First-principles data

clean Si(001)-2×1 having a lone phosphorus atom in the subsurface position just under the site, reaction BH3(g) → BH2* + H* (dissociative adsorption) at the two atoms of one dimer (bare Si and bare Si), surface cell area 2.36 nm²; r2SCAN+rVV10 (remark: the saddle covers only a later part of the step); ZPE correction to the activation barrier, measured from the start of the path -0.04 eV; ΔE_ZPE of the TS with respect to the separated reactants 0.06 eV
gas-phase reaction SnEt4 + H2S → SnEt3(SH) + C2H6; PBE0-D3(BJ); imaginary frequency of the transition state (absolute value) 1111 cm⁻¹; d_TS(S-H), breaking bond 1.777 Å; d_TS(Sn-C), breaking bond 2.432 Å; forming C-H bond length in the transition state 1.342 Å; forming Sn-S bond length in the transition state 3.040 Å
gas-phase dissociation PtHMe3 → PtMe3 + H; CCSD(T)//ωB97X-D3(BJ) (remark: not checked against measurements); BDE at 0 K 2.40 eV
bare (111)-oriented Cu2O surface, ordered monolayer of the amine C10H6F17N (R-NH2 → RNH2*, R = 1H,1H,2H,2H-perfluorodecyl), 3.23 molecules/nm², 1 per cell; optB88-vdW on rev-vdW-DF2 geometries (remark: not checked against measurements; a non-stoichiometric surface may be more stable; includes a rearrangement of the surface); energy change per molecule on reaction of the gas with the uncoated surface (negative if energy is released) -2.86 eV